First-principles data

Zr6MnFe5 (Immm) by DFT-r2SCAN -> T_C 715 K, mean-field critical temperature 997 K, Curie–Weiss temperature 979 K, bandwidth of the spin-wave dispersion 450 meV
half-Heusler TiIrSn by DFT-r2SCAN -> T_C 305 K, mean-field critical temperature 414 K, Curie–Weiss temperature 414 K
La5Sn2Si (Pbam) by DFT-r2SCAN -> T_C 270 K, mean-field critical temperature 378 K, Curie–Weiss temperature 378 K, bandwidth of the spin-wave dispersion 372 meV, spin-wave stiffness 704 meV Å², exchange stiffness constant 2.8 pJ/m
Eu3Cu2Zn2P4 (P-3m1) by r2SCAN+U -> T_C 33 K, mean-field critical temperature 42 K, bandwidth of the spin-wave dispersion 5.1 meV
Ag3F4 (No. 139) by DFT-r2SCAN -> T_C 95 K
Ag2Mg2AsO6 (No. 12) by DFT-r2SCAN -> T_C 39 K
RbPbMn2I8 (P-3) by DFT-r2SCAN -> T_C 155 K, mean-field critical temperature 183 K, Curie–Weiss temperature 183 K, bandwidth of the spin-wave dispersion 29 meV
Sc2MgZr5 (No. 38) by DFT-r2SCAN -> T_C 20 K, mean-field critical temperature 30 K, Curie–Weiss temperature 30 K, bandwidth of the spin-wave dispersion 57 meV
La2Sc2CBi2 (I4/mmm) by DFT-r2SCAN -> T_C 93 K, mean-field critical temperature 117 K, Curie–Weiss temperature 116 K, bandwidth of the spin-wave dispersion 264 meV
LiV2F6 (No. 136) by DFT-r2SCAN -> T_C 140 K, mean-field critical temperature 206 K, Curie–Weiss temperature 206 K, bandwidth of the spin-wave dispersion 87 meV, spin-wave stiffness 84 meV Å², exchange stiffness constant 1.7 pJ/m
ZrTiPdIn (No. 99) by DFT-r2SCAN -> T_C 131 K
LaYIn (No. 194) by DFT-r2SCAN -> T_C 151 K, mean-field critical temperature 265 K, Curie–Weiss temperature 255 K, bandwidth of the spin-wave dispersion 521 meV
SrLaMnRuO6 (No. 7) by DFT-r2SCAN -> T_C 236 K, mean-field critical temperature 381 K, bandwidth of the spin-wave dispersion 89 meV, spin-wave stiffness 357 meV Å², exchange stiffness constant 2.3 pJ/m
TiNi2Pd3 (Cmmm) by DFT-r2SCAN -> T_C 107 K, mean-field critical temperature 144 K, Curie–Weiss temperature 144 K, bandwidth of the spin-wave dispersion 332 meV, spin-wave stiffness 465 meV Å², exchange stiffness constant 2.3 pJ/m
Cu2Mn3O8 (No. 5) by DFT-r2SCAN -> T_C 173 K, mean-field critical temperature 254 K, Curie–Weiss temperature -57 K, bandwidth of the spin-wave dispersion 167 meV, spin-wave stiffness 125 meV Å², exchange stiffness constant 2.7 pJ/m
ScFeGa (No. 12) by DFT-r2SCAN -> T_C 409 K, mean-field critical temperature 757 K, Curie–Weiss temperature 757 K, bandwidth of the spin-wave dispersion 397 meV, spin-wave stiffness 301 meV Å², exchange stiffness constant 4.4 pJ/m
V4GaGeN2 (No. 187) by DFT-r2SCAN -> T_C 165 K, Curie–Weiss temperature -672 K
EuBeH4 (No. 62) by r2SCAN+U -> T_C 15 K, mean-field critical temperature 20 K, Curie–Weiss temperature 20 K, bandwidth of the spin-wave dispersion 2.7 meV, spin-wave stiffness 3.9 meV Å², exchange stiffness constant 0.19 pJ/m
KEuAsO4 (No. 11) by r2SCAN+U -> T_C 2.4 K, mean-field critical temperature 5.8 K, Curie–Weiss temperature 5.8 K, bandwidth of the spin-wave dispersion 0.74 meV, spin-wave stiffness 0.44 meV Å², exchange stiffness constant 0.01 pJ/m
Sc2PtAl3 (P63/mmc) by DFT-r2SCAN -> T_C 152 K
NaEuPO4 (No. 63) by r2SCAN+U -> T_C 3.5 K, mean-field critical temperature 11 K, Curie–Weiss temperature 11 K, bandwidth of the spin-wave dispersion 1.7 meV, spin-wave stiffness 0.84 meV Å², exchange stiffness constant 0.02 pJ/m
K3Mn4F12 (No. 229) by DFT-r2SCAN -> T_C 156 K, mean-field critical temperature 238 K, Curie–Weiss temperature 238 K, bandwidth of the spin-wave dispersion 56 meV, spin-wave stiffness 47 meV Å², exchange stiffness constant 1.3 pJ/m
EuIrAgH6 (No. 216) by r2SCAN+U -> T_C 5.1 K, mean-field critical temperature 6.3 K, Curie–Weiss temperature 6.3 K, bandwidth of the spin-wave dispersion 0.62 meV, spin-wave stiffness 2.2 meV Å², exchange stiffness constant 0.06 pJ/m
Rh2ZrIn (No. 225) by DFT-r2SCAN -> T_C 65 K, mean-field critical temperature 84 K, Curie–Weiss temperature 84 K, bandwidth of the spin-wave dispersion 366 meV
Zr3MnRh2 (No. 65) by DFT-r2SCAN -> T_C 777 K, spin-wave stiffness 639 meV Å², exchange stiffness constant 5.7 pJ/m
Ba4NiOs2O12 (No. 166) by DFT-r2SCAN -> T_C 175 K, spin-wave stiffness 253 meV Å², exchange stiffness constant 1.6 pJ/m
Sr2LaIrO6 (No. 148) by DFT-r2SCAN -> T_C 113 K, spin-wave stiffness 202 meV Å², exchange stiffness constant 1.1 pJ/m
EuMgF4 (No. 63) by r2SCAN+U -> T_C 1.4 K, mean-field critical temperature 2.1 K, Curie–Weiss temperature 2.1 K, bandwidth of the spin-wave dispersion 0.22 meV, spin-wave stiffness 0.39 meV Å², exchange stiffness constant 0.01 pJ/m
Sr2Eu(AsO4)2 (No. 166) by r2SCAN+U -> T_C 0.44 K, mean-field critical temperature 0.64 K, Curie–Weiss temperature 0.64 K, bandwidth of the spin-wave dispersion 0.069 meV, spin-wave stiffness 0.21 meV Å², exchange stiffness constant 0.00 pJ/m
Sr2Sc2Sb2S (No. 139) by DFT-r2SCAN -> T_C 110 K, mean-field critical temperature 152 K, Curie–Weiss temperature 152 K, spin-wave stiffness 390 meV Å², exchange stiffness constant 0.98 pJ/m
Sr4NiRuO8 (No. 65) by DFT-r2SCAN -> T_C 71 K, mean-field critical temperature 170 K, Curie–Weiss temperature 73 K, bandwidth of the spin-wave dispersion 165 meV
CoFeRhO4 (No. 91) by DFT-r2SCAN -> T_C 290 K, mean-field critical temperature 409 K, spin-wave stiffness 390 meV Å² [lab value: CoFeRhO4 (Fd-3m): Curie temperature = 355 K]